Simulation summary

Hf2GaBi3 (P-4m2), -4.5% biaxial strain in the (001) plane / WC / density of states N(E) averaged over approximately EF ± 0.2 eV: 0.377 states/eV per atom / E_strain: 58.82 meV/atom / average in-plane normal stress (+ tensile, − compressive): -9.799 GPa